Relaxed structures from a DFT study of the reaction Si4H10(g) → Si2H5* + Si2H5* (dissociative adsorption; Si2H5 goes to the Si rest atom and Si2H5 to the Si adatom) at an adatom and the nearest rest atom (bare Si and bare Si) on clean Si(111)-2×2 with adatoms

They can include metastable forms and reference structures, such as a clean host or a free molecule. Learned potentials proposed many of the starting structures, and made any amorphous part.

A slab (H22Si103), relaxed in r2SCAN+rVV10 with the first 36 atoms held:
125
Lattice="13.3149 0 0 6.6575 11.5311 0 0 0 32.5" pbc="T T F"
H 0 0 6
H 6.657 0 6
H 3.329 1.922 6
H 9.986 1.922 6
H 6.658 3.844 6
H 13.315 3.844 6
H 3.329 5.766 6
H 9.986 5.766 6
H 6.657 7.687 6
H 13.315 7.687 6
H 9.986 9.609 6
H 16.644 9.609 6
Si 0 0 7.49
Si 6.657 0 7.49
Si 3.329 1.922 7.49
Si 9.986 1.922 7.49
Si 6.658 3.844 7.49
Si 13.315 3.844 7.49
Si 3.329 5.766 7.49
Si 9.986 5.766 7.49
Si 6.657 7.687 7.49
Si 13.315 7.687 7.49
Si 9.986 9.609 7.49
Si 16.644 9.609 7.49
Si 2.219 0 8.275
Si 8.877 0 8.275
Si 5.548 1.922 8.275
Si 12.205 1.922 8.275
Si 2.219 3.844 8.275
Si 8.877 3.844 8.275
Si 5.548 5.766 8.275
Si 12.205 5.766 8.275
Si 8.877 7.687 8.275
Si 15.534 7.687 8.275
Si 5.548 9.609 8.275
Si 12.205 9.609 8.275
Si 2.212 0.004 10.635
Si 5.548 1.922 10.588
Si 12.209 1.922 10.637
Si 15.528 3.838 10.637
Si 8.877 3.853 10.635
Si 5.556 5.768 10.637
Si 12.205 5.766 10.593
Si 8.875 7.685 10.637
Si 15.534 7.687 10.634
Si 5.549 9.609 10.593
Si 12.211 9.605 10.635
Si 15.534 11.524 10.635
Si 4.447 0.019 11.384
Si 7.747 1.924 11.384
Si 4.449 3.825 11.391
Si 11.109 3.865 11.401
Si 14.401 5.765 11.401
Si 4.451 7.708 11.401
Si 11.107 7.666 11.402
Si 7.743 9.608 11.402
Si 14.428 9.603 11.442
Si 17.767 11.511 11.401
Si 14.422 1.921 11.453
Si 7.769 5.768 11.453
Si 4.465 0.046 13.734
Si 7.714 1.922 13.734
Si 4.469 3.791 13.744
Si 14.409 1.92 13.827
Si 11.135 3.907 13.754
Si 7.777 5.778 13.826
Si 14.35 5.765 13.756
Si 11.13 7.622 13.756
Si 4.476 7.752 13.755
Si 7.694 9.607 13.756
Si 14.438 9.585 13.81
Si 17.794 11.469 13.755
Si 9.999 1.922 14.204
Si 16.64 5.773 14.201
Si 9.981 9.599 14.209
Si 3.32 1.918 14.612
Si 6.666 3.85 14.611
Si 13.326 11.512 14.573
Si 0.004 0.003 14.665
Si 13.32 3.837 14.663
Si 9.981 5.763 14.665
Si 6.661 7.68 14.664
Si 13.318 7.692 14.661
Si 16.638 9.609 14.658
Si 9.996 1.928 16.48
Si 16.638 5.771 16.48
Si 9.98 9.607 16.486
Si 3.293 1.916 17.012
Si 6.678 3.869 17.01
Si 13.339 11.488 16.956
Si 13.229 3.958 17.065
Si 10.129 5.78 17.065
Si 13.246 7.561 17.064
Si 6.601 7.818 17.064
Si 16.786 9.603 17.061
Si 19.889 11.412 17.066
Si 5.557 1.905 17.446
Si 8.979 0.101 17.605
Si 12.088 1.917 17.604
Si 8.984 3.753 17.624
Si 15.561 3.977 17.618
Si 5.418 5.807 17.615
Si 15.585 7.597 17.589
Si 8.938 7.787 17.602
Si 12.07 9.572 17.618
Si 8.9 11.394 17.63
Si 12.205 5.765 18.167
Si 18.86 9.608 18.168
Si 16.633 5.783 18.94
Si 9.999 1.921 18.973
Si 9.977 9.598 18.98
H 5.674 1.613 19.262
H 14.252 10.225 19.968
Si 6.09 1.42 20.779
H 7.107 2.492 20.965
Si 13.64 10.82 21.185
H 3.098 0.846 21.486
H 3.61 3.219 21.553
H 12.538 9.936 21.651
Si 4.095 1.861 21.911
H 9.753 0.317 22.267
Si 15.273 11.085 22.84
H 15.755 9.773 23.34
H 4.286 1.777 23.381
H 8.045 0.323 23.976

A slab (H22Si103, net moment 2 μB), relaxed in r2SCAN+rVV10 with the first 36 atoms held:
125
Lattice="13.3149 0 0 6.6575 11.5311 0 0 0 32.5" pbc="T T F"
H 0 0 6
H 6.657 0 6
H 3.329 1.922 6
H 9.986 1.922 6
H 6.658 3.844 6
H 13.315 3.844 6
H 3.329 5.766 6
H 9.986 5.766 6
H 6.657 7.687 6
H 13.315 7.687 6
H 9.986 9.609 6
H 16.644 9.609 6
Si 0 0 7.49
Si 6.657 0 7.49
Si 3.329 1.922 7.49
Si 9.986 1.922 7.49
Si 6.658 3.844 7.49
Si 13.315 3.844 7.49
Si 3.329 5.766 7.49
Si 9.986 5.766 7.49
Si 6.657 7.687 7.49
Si 13.315 7.687 7.49
Si 9.986 9.609 7.49
Si 16.644 9.609 7.49
Si 2.219 0 8.275
Si 8.877 0 8.275
Si 5.548 1.922 8.275
Si 12.205 1.922 8.275
Si 2.219 3.844 8.275
Si 8.877 3.844 8.275
Si 5.548 5.766 8.275
Si 12.205 5.766 8.275
Si 8.877 7.687 8.275
Si 15.534 7.687 8.275
Si 5.548 9.609 8.275
Si 12.205 9.609 8.275
Si 2.214 0.003 10.637
Si 5.547 1.92 10.589
Si 12.209 1.923 10.636
Si 15.529 3.837 10.637
Si 8.874 3.852 10.637
Si 5.556 5.766 10.637
Si 12.204 5.767 10.589
Si 8.875 7.686 10.636
Si 15.532 7.69 10.636
Si 5.55 9.61 10.588
Si 12.21 9.607 10.637
Si 15.532 11.524 10.637
Si 4.45 0.021 11.395
Si 7.745 1.923 11.392
Si 4.45 3.823 11.392
Si 11.108 3.865 11.398
Si 14.4 5.764 11.395
Si 4.452 7.708 11.395
Si 11.108 7.664 11.401
Si 7.74 9.609 11.402
Si 14.424 9.606 11.45
Si 17.766 11.511 11.395
Si 14.421 1.92 11.453
Si 7.77 5.77 11.454
Si 4.464 0.048 13.744
Si 7.7 1.919 13.747
Si 4.468 3.783 13.748
Si 14.344 5.767 13.75
Si 4.485 7.754 13.748
Si 17.798 11.464 13.749
Si 14.406 1.919 13.827
Si 11.131 3.915 13.754
Si 7.779 5.785 13.827
Si 11.129 7.629 13.75
Si 7.7 9.61 13.751
Si 14.431 9.592 13.821
Si 9.994 1.92 14.179
Si 16.64 5.773 14.175
Si 9.983 9.603 14.218
Si 3.307 1.917 14.625
Si 6.669 3.864 14.613
Si 16.64 9.609 14.647
Si 13.322 11.511 14.618
Si 0.005 0.001 14.669
Si 13.317 3.838 14.658
Si 9.982 5.77 14.671
Si 6.664 7.687 14.669
Si 13.314 7.691 14.662
Si 10 1.93 16.458
Si 16.64 5.774 16.452
Si 9.98 9.604 16.488
Si 3.319 1.899 17.026
Si 6.653 3.842 17.015
Si 16.801 9.602 17.047
Si 13.297 11.513 17.014
Si 13.229 3.976 17.063
Si 10.129 5.804 17.076
Si 13.232 7.574 17.06
Si 6.616 7.829 17.072
Si 6.598 11.401 17.073
Si 8.962 0.091 17.583
Si 12.107 1.915 17.581
Si 8.977 3.761 17.593
Si 15.571 3.968 17.588
Si 5.424 5.813 17.591
Si 15.577 7.603 17.565
Si 8.951 7.818 17.641
Si 12.042 9.573 17.64
Si 8.929 11.369 17.65
Si 5.544 1.917 17.664
Si 12.207 5.776 18.179
Si 18.862 9.609 18.178
Si 9.998 1.913 18.878
Si 16.631 5.792 18.871
Si 9.987 9.597 19.076
H 14.629 9.507 19.348
H 5.789 0.505 20.169
Si 14.405 9.594 20.82
H 13.577 8.417 21.204
Si 6.617 0.052 21.327
H 17.266 10.752 21.465
H 7.614 1.125 21.603
H 17.244 8.33 21.589
Si 16.482 9.567 21.894
H 10.886 10.225 22.875
Si 11.904 11.258 23.191
H 16.262 9.647 23.363
H 4.56 0.983 23.584
H 12.725 10.786 24.336

A slab (H22Si103), relaxed in r2SCAN+rVV10 with the first 36 atoms held:
125
Lattice="13.3149 0 0 6.6575 11.5311 0 0 0 32.5" pbc="T T F"
H 0 0 6
H 6.657 0 6
H 3.329 1.922 6
H 9.986 1.922 6
H 6.658 3.844 6
H 13.315 3.844 6
H 3.329 5.766 6
H 9.986 5.766 6
H 6.657 7.687 6
H 13.315 7.687 6
H 9.986 9.609 6
H 16.644 9.609 6
Si 0 0 7.49
Si 6.657 0 7.49
Si 3.329 1.922 7.49
Si 9.986 1.922 7.49
Si 6.658 3.844 7.49
Si 13.315 3.844 7.49
Si 3.329 5.766 7.49
Si 9.986 5.766 7.49
Si 6.657 7.687 7.49
Si 13.315 7.687 7.49
Si 9.986 9.609 7.49
Si 16.644 9.609 7.49
Si 2.219 0 8.275
Si 8.877 0 8.275
Si 5.548 1.922 8.275
Si 12.205 1.922 8.275
Si 2.219 3.844 8.275
Si 8.877 3.844 8.275
Si 5.548 5.766 8.275
Si 12.205 5.766 8.275
Si 8.877 7.687 8.275
Si 15.534 7.687 8.275
Si 5.548 9.609 8.275
Si 12.205 9.609 8.275
Si 2.213 0.005 10.636
Si 5.548 1.92 10.588
Si 12.208 1.922 10.637
Si 15.527 3.839 10.635
Si 8.876 3.852 10.635
Si 5.555 5.769 10.636
Si 12.203 5.766 10.593
Si 8.876 7.688 10.635
Si 15.532 7.69 10.636
Si 5.549 9.61 10.593
Si 12.212 9.606 10.637
Si 15.534 11.523 10.635
Si 4.448 0.018 11.388
Si 7.746 1.921 11.383
Si 4.448 3.824 11.385
Si 11.108 3.864 11.403
Si 7.771 5.771 11.445
Si 14.399 5.766 11.399
Si 11.107 7.666 11.404
Si 17.764 7.709 11.399
Si 7.744 9.61 11.404
Si 17.766 11.511 11.402
Si 14.421 1.921 11.452
Si 14.426 9.607 11.451
Si 4.465 0.044 13.74
Si 7.714 1.919 13.733
Si 4.467 3.79 13.735
Si 14.407 1.922 13.826
Si 11.133 3.904 13.757
Si 7.781 5.788 13.814
Si 14.348 5.767 13.753
Si 11.131 7.622 13.759
Si 17.788 7.752 13.753
Si 7.696 9.609 13.758
Si 14.434 9.594 13.824
Si 17.794 11.467 13.757
Si 9.997 1.918 14.21
Si 16.639 5.771 14.187
Si 9.981 9.597 14.221
Si 3.318 1.917 14.608
Si 6.671 3.86 14.581
Si 13.32 11.522 14.6
Si 0.005 0.005 14.666
Si 13.319 3.839 14.662
Si 9.981 5.763 14.665
Si 6.659 7.682 14.659
Si 13.319 7.694 14.664
Si 16.637 9.609 14.663
Si 9.992 1.916 16.487
Si 16.633 5.773 16.466
Si 9.988 9.605 16.498
Si 3.289 1.917 17.007
Si 6.685 3.883 16.966
Si 13.337 11.491 16.999
Si 13.23 3.957 17.064
Si 10.127 5.776 17.067
Si 13.25 7.56 17.066
Si 6.602 7.817 17.061
Si 16.788 9.599 17.066
Si 19.893 11.413 17.067
Si 5.556 1.929 17.425
Si 8.98 0.091 17.632
Si 12.09 1.917 17.601
Si 8.981 3.748 17.619
Si 15.565 3.983 17.609
Si 5.41 5.806 17.588
Si 15.591 7.588 17.584
Si 8.937 7.784 17.61
Si 12.074 9.564 17.641
Si 8.904 11.392 17.636
Si 12.205 5.763 18.167
Si 5.55 9.606 18.167
Si 16.642 5.778 18.944
Si 10.003 1.922 18.981
Si 9.976 9.591 18.994
H 5.74 1.987 19.225
H 7.091 5.068 20.048
Si 5.658 2.306 20.773
H 4.204 2.571 20.951
Si 6.964 4.193 21.245
H 7.766 0.073 21.375
H 12.149 10.736 21.381
H 8.317 3.728 21.652
Si 6.367 0.329 21.798
H 4.585 5.84 22.495
Si 5.905 5.359 22.975
H 6.317 0.477 23.275
H 6.722 6.516 23.418
H 5.693 4.445 24.127

A slab (H22Si103, net moment 2 μB), relaxed in r2SCAN+rVV10 with the first 36 atoms held:
125
Lattice="13.3149 0 0 6.6575 11.5311 0 0 0 32.5" pbc="T T F"
H 0 0 6
H 6.657 0 6
H 3.329 1.922 6
H 9.986 1.922 6
H 6.658 3.844 6
H 13.315 3.844 6
H 3.329 5.766 6
H 9.986 5.766 6
H 6.657 7.687 6
H 13.315 7.687 6
H 9.986 9.609 6
H 16.644 9.609 6
Si 0 0 7.49
Si 6.657 0 7.49
Si 3.329 1.922 7.49
Si 9.986 1.922 7.49
Si 6.658 3.844 7.49
Si 13.315 3.844 7.49
Si 3.329 5.766 7.49
Si 9.986 5.766 7.49
Si 6.657 7.687 7.49
Si 13.315 7.687 7.49
Si 9.986 9.609 7.49
Si 16.644 9.609 7.49
Si 2.219 0 8.275
Si 8.877 0 8.275
Si 5.548 1.922 8.275
Si 12.205 1.922 8.275
Si 2.219 3.844 8.275
Si 8.877 3.844 8.275
Si 5.548 5.766 8.275
Si 12.205 5.766 8.275
Si 8.877 7.687 8.275
Si 15.534 7.687 8.275
Si 5.548 9.609 8.275
Si 12.205 9.609 8.275
Si 2.213 0.005 10.637
Si 5.547 1.922 10.589
Si 12.208 1.921 10.637
Si 8.877 3.849 10.636
Si 15.525 3.839 10.636
Si 5.554 5.769 10.636
Si 12.205 5.765 10.59
Si 8.876 7.686 10.635
Si 15.532 7.689 10.637
Si 5.547 9.608 10.59
Si 12.213 9.606 10.637
Si 15.535 11.522 10.636
Si 4.449 0.018 11.39
Si 7.745 1.919 11.387
Si 4.446 3.825 11.387
Si 11.109 3.866 11.4
Si 7.77 5.77 11.445
Si 14.398 5.766 11.401
Si 4.45 7.709 11.4
Si 11.108 7.666 11.399
Si 7.742 9.609 11.4
Si 17.768 11.507 11.401
Si 14.421 1.922 11.455
Si 14.427 9.606 11.452
Si 4.468 0.051 13.745
Si 7.715 1.92 13.735
Si 4.463 3.798 13.739
Si 14.4 1.921 13.83
Si 11.131 3.9 13.75
Si 7.781 5.788 13.815
Si 14.346 5.761 13.755
Si 11.133 7.618 13.755
Si 17.785 7.751 13.754
Si 7.686 9.611 13.756
Si 14.438 9.588 13.826
Si 17.788 11.467 13.752
Si 9.995 1.918 14.212
Si 16.634 5.774 14.211
Si 9.979 9.599 14.191
Si 3.313 1.924 14.609
Si 6.668 3.862 14.582
Si 13.326 11.515 14.605
Si 13.313 0.003 14.671
Si 13.312 3.837 14.669
Si 9.982 5.76 14.663
Si 6.657 7.681 14.66
Si 13.316 7.69 14.665
Si 16.641 9.61 14.67
Si 9.997 1.909 16.484
Si 16.625 5.771 16.485
Si 9.972 9.592 16.471
Si 3.291 1.929 17.013
Si 6.689 3.884 16.968
Si 13.353 11.494 17.006
Si 13.22 3.943 17.069
Si 10.126 5.755 17.067
Si 13.254 7.544 17.07
Si 6.582 7.808 17.064
Si 16.779 9.598 17.071
Si 19.87 11.417 17.077
Si 5.562 1.927 17.454
Si 8.997 0.107 17.643
Si 12.059 1.918 17.637
Si 8.986 3.718 17.621
Si 15.552 3.984 17.628
Si 5.401 5.793 17.614
Si 15.592 7.585 17.619
Si 8.924 7.764 17.586
Si 12.073 9.562 17.605
Si 8.896 11.391 17.61
Si 12.202 5.754 18.174
Si 5.542 9.6 18.176
Si 9.975 9.586 18.912
Si 16.629 5.774 18.985
Si 9.986 1.923 19.051
H 5.714 2.062 19.235
H 7.392 5.079 19.926
Si 5.535 2.585 20.726
H 4.108 3.008 20.732
Si 7.006 4.357 21.167
H 7.278 0.144 21.618
H 11.562 11.155 21.635
H 8.229 3.776 21.783
Si 5.927 0.646 21.971
H 4.763 6.433 21.95
Si 5.915 5.807 22.646
H 6.842 6.859 23.133
H 5.872 0.942 23.425
H 5.413 5.03 23.809

A slab (H22Si103), relaxed in r2SCAN+rVV10 with the first 36 atoms held:
125
Lattice="13.3149 0 0 6.6575 11.5311 0 0 0 32.5" pbc="T T F"
H 0 0 6
H 6.657 0 6
H 3.329 1.922 6
H 9.986 1.922 6
H 6.658 3.844 6
H 13.315 3.844 6
H 3.329 5.766 6
H 9.986 5.766 6
H 6.657 7.687 6
H 13.315 7.687 6
H 9.986 9.609 6
H 16.644 9.609 6
Si 0 0 7.49
Si 6.657 0 7.49
Si 3.329 1.922 7.49
Si 9.986 1.922 7.49
Si 6.658 3.844 7.49
Si 13.315 3.844 7.49
Si 3.329 5.766 7.49
Si 9.986 5.766 7.49
Si 6.657 7.687 7.49
Si 13.315 7.687 7.49
Si 9.986 9.609 7.49
Si 16.644 9.609 7.49
Si 2.219 0 8.275
Si 8.877 0 8.275
Si 5.548 1.922 8.275
Si 12.205 1.922 8.275
Si 2.219 3.844 8.275
Si 8.877 3.844 8.275
Si 5.548 5.766 8.275
Si 12.205 5.766 8.275
Si 8.877 7.687 8.275
Si 15.534 7.687 8.275
Si 5.548 9.609 8.275
Si 12.205 9.609 8.275
Si 2.215 0.007 10.637
Si 5.548 1.922 10.589
Si 12.212 1.921 10.636
Si 2.215 3.838 10.637
Si 8.873 3.85 10.636
Si 5.556 5.766 10.637
Si 12.206 5.766 10.588
Si 8.874 7.681 10.636
Si 15.531 7.694 10.637
Si 5.548 9.608 10.589
Si 12.213 9.609 10.637
Si 15.531 11.524 10.637
Si 4.45 0.02 11.394
Si 7.744 1.922 11.394
Si 4.45 3.823 11.395
Si 11.109 3.865 11.393
Si 14.401 5.766 11.395
Si 4.45 7.708 11.395
Si 11.109 7.666 11.394
Si 7.744 9.609 11.394
Si 17.766 11.509 11.394
Si 1.108 1.922 11.458
Si 7.768 5.766 11.458
Si 14.425 9.608 11.461
Si 4.476 0.066 13.747
Si 7.693 1.923 13.746
Si 4.477 3.777 13.748
Si 11.135 3.911 13.746
Si 14.349 5.767 13.749
Si 11.136 7.62 13.747
Si 4.476 7.754 13.748
Si 7.692 9.609 13.747
Si 17.792 11.463 13.747
Si 14.422 1.923 13.833
Si 7.769 5.767 13.833
Si 14.426 9.609 13.836
Si 9.99 1.922 14.171
Si 3.33 5.765 14.176
Si 9.988 9.607 14.174
Si 0.004 0.006 14.655
Si 3.318 1.921 14.652
Si 13.319 3.838 14.656
Si 6.663 3.852 14.652
Si 9.98 5.765 14.656
Si 6.662 7.68 14.654
Si 13.32 7.695 14.659
Si 16.637 9.609 14.66
Si 13.319 11.526 14.652
Si 9.984 1.92 16.443
Si 9.987 9.612 16.447
Si 16.639 5.771 16.45
Si 6.589 0.123 17.048
Si 3.462 1.923 17.052
Si 6.586 3.726 17.053
Si 13.24 3.973 17.059
Si 10.133 5.765 17.058
Si 13.239 7.564 17.063
Si 6.584 7.815 17.056
Si 16.788 9.61 17.062
Si 6.583 11.404 17.057
Si 8.933 0.097 17.577
Si 12.097 1.921 17.568
Si 8.932 3.747 17.571
Si 15.586 3.941 17.575
Si 5.436 5.768 17.572
Si 15.587 7.596 17.578
Si 8.931 7.781 17.568
Si 12.096 9.613 17.577
Si 8.929 11.434 17.574
Si 5.542 1.925 18.143
Si 12.204 5.767 18.18
Si 5.55 9.608 18.175
Si 9.989 1.92 18.849
Si 16.643 5.766 18.855
Si 9.982 9.608 18.852
H 13.389 11.133 19.971
H 16.055 9.367 20.275
H 7.695 1.623 20.865
H 3.629 0.604 20.957
Si 6.808 0.469 21.184
H 17.333 11.187 21.21
Si 16.519 9.989 21.547
H 4.601 2.729 21.593
Si 4.682 1.259 21.778
H 17.376 9.014 22.269
Si 14.62 10.674 22.731
H 13.802 9.496 23.13
H 4.397 0.951 23.207
H 14.988 11.431 23.957
